Computed values

| crystal | theory | remark | result |
|---|---|---|---|
| Ge–Sb–Te glass (21 at.% Ge, 29 at.% Sb and 50 at.% Te) | r²SCAN with HSE06's shift | a learned potential made the glass; this method failed a lab check: Tauc gap, between like materials | theoretical Tauc gap 0.535 eV |
| In–Ge–Te glass (15 at.% In, 46 at.% Ge and 39 at.% Te) | r²SCAN with HSE06's shift | a learned potential made the glass | refractive index at 1550 nm 4.702 |
| LaSiHfOx glass (La:Si:Hf = 60:33:7) | r²SCAN with HSE06's shift | a learned potential made the glass | theoretical Tauc gap 5.75 eV; refractive index at 633 nm 1.901 |
| Sn–Ge–Te–Se glass (13 at.% Sn, 43 at.% Ge, 39 at.% Te and 5 at.% Se) | r²SCAN with HSE06's shift | a learned potential made the glass; this method failed a lab check: Tauc gap, between like materials | theoretical Tauc gap 0.369 eV |